Calculated properties

CdP2 (cadmium diphosphide) [#160] / r2SCAN+rVV10 / energy of formation 0.12 eV/atom
Li3 Se4 Ta1 [#121] / HSEsol / volume 24.4 Å³/atom
Br3 Cl2 Ge1 I1 Rb2 [#8] / PET-OMat-S (machine-learned potential) / lowest optical phonon at the zone centre (negative if imaginary) 22.49 cm⁻¹
ordered Cd0.4Hg0.6S0.6Se0.4 [#166] / HSE06 hybrid DFT (remark: doubtful: it includes the strain energy of another functional's geometry) / energy of formation -0.23 eV/atom
Mn3Sn [P63/mmc] / r2SCAN+rVV10 (remark: doubtful) / orbital moment of the most magnetic element 0.007 μB
Ag3AsS4 [Pmn21] / DFT (PBEsol) (remark: doubtful: the gap is so narrow that the bands may be inverted) / mean electron mass 0.08 m_e
Ge1 O3 Ti1 [#99], at 8 GPa / r2SCAN meta-GGA / hole mass (harmonic mean over directions) 0.567 m_e
Sn5Ge10Pb [P3m1] / MACE-MPA-0 (machine-learned potential) / elastic constant C44 18.86 GPa / Poisson's ratio (Hill average) 0.319 / longitudinal speed of sound in a polycrystal 3.762 km/s / transverse speed of sound in a polycrystal 1.941 km/s / elastic Debye temperature 213.0 K
Lu1 Sc5 Se4 Te4 [#2] / DFT (PBEsol) / energy of formation -1.49 eV/atom
Rh4Co4Hg4Al3Ga [P-43m] / r2SCAN meta-GGA (remark: doubtful: the average over energy may be far from the value at the Fermi level itself, and can even change the other way) / density of states within about 0.4 eV of the Fermi level 0.551 states/eV per atom
β-zirconium monosilicide [#63], -2% uniaxial strain along [001] / DFT (PBEsol) / density of states within about 0.2 eV of the Fermi level 0.263 states/eV per atom / mean Fermi velocity 5.054 10⁵ m/s / energy relative to the unstrained cell 4.202 meV/atom / uniaxial stress, positive in tension -4.049 GPa
C2 F6 O1 [#11] / HSE06+D3(BJ) / calculated smallest direct gap 6.274 eV